HSE06 (partly with r²SCAN force constants) + T-matrix and Boltzmann transport gives Li on Ga's site in ZnInGaO4 (R3m) (ordered model, charge -2, no free-carrier scattering, 1e20 defects/cm³, averaged over directions) (remark: the same calculation in r2SCAN missed its lab check on dopants that give free carriers; the defect's scattering is probably a little low; the real, disordered material conducts heat much less well; probably a little high, from the phonon mesh) a reduction of the lattice thermal conductivity at 300 K of 15 % and an added thermal resistivity at 300 K of 7.0 m K/kW. PBEsol (partly with r²SCAN force constants) + T-matrix and Boltzmann transport gives a P_As center in cubic BAs (F-43m) (neutral point defects, number density 1·10²⁰ cm⁻³) (remark: the same calculation in r2SCAN missed its lab check) a reduction of the lattice thermal conductivity at 300 K of 80 % and an added thermal resistivity at 300 K of 3.1 m K/kW. r²SCAN + T-matrix and Boltzmann transport predicts that an In_Si center in zincblende Ge0.5Si0.5 (ordered approximant, net defect charge -1 e, 1×10²⁶ defects/m³, e-ph scattering omitted) (remark: this method missed its lab check on dopants that give free carriers; the real, disordered material conducts heat much less well) has a reduction of the lattice thermal conductivity at 300 K of 63 % and an added thermal resistivity at 300 K of 13 m K/kW. r²SCAN + T-matrix and Boltzmann transport predicts that a H_i center in diamond cubic Si (charge state -1, free-carrier scattering neglected, defect concentration 1 × 10²⁰ cm⁻³) (remark: this method missed its lab check on dopants that give free carriers) has a reduction of the lattice thermal conductivity at 300 K of 24 % and an added thermal resistivity at 300 K of 2.0 m K/kW. PBEsol (partly with r²SCAN force constants) + T-matrix and Boltzmann transport gives an Y_Ga center in zincblende GaP (neutral point defects, number density 1·10²⁰ cm⁻³) (remark: the same calculation in r2SCAN missed its lab check; from a small supercell, whose images affect the defect strongly) a reduction of the lattice thermal conductivity at 300 K of 69 % and an added thermal resistivity at 300 K of 23 m K/kW. PBEsol (partly with r²SCAN force constants) + T-matrix and Boltzmann transport gives an As_C center in 4H-SiC (4H structure, h site of the C sublattice, defect charge +1, 1 × 10^20 defects per cm³, scattering by free carriers omitted, mean over directions) (remark: the same calculation in r2SCAN missed its lab check on dopants that give free carriers; the defect's scattering is probably a little low) a reduction of the lattice thermal conductivity at 300 K of 59 % and an added thermal resistivity at 300 K of 3.4 m K/kW. HSE06 (partly with r²SCAN force constants) + T-matrix and Boltzmann transport gives a C_O center in sapphire (Al2O3) (defect charge -2, conc. 1E20 cm-3, w/o free-carrier scattering, directional avg.) (remark: the same calculation in r2SCAN missed its lab check on dopants that give free carriers; the defect's scattering is probably a little low; the change in the bonds probably reaches beyond the atoms calculated) a reduction of the lattice thermal conductivity at 300 K of 14 % and an added thermal resistivity at 300 K of 4.2 m K/kW. HSE06 (partly with r²SCAN force constants) + T-matrix and Boltzmann transport predicts that interstitial N in C (Fd-3m) (neutral, 1 unpaired electron, 1e20 defects/cm³) (remark: the same calculation in r2SCAN missed its lab check; leaves out scattering by the defect's spin or reorientation; from a small supercell, whose images affect the defect strongly) has a reduction of the lattice thermal conductivity at 300 K of 63 % and an added thermal resistivity at 300 K of 0.66 m K/kW.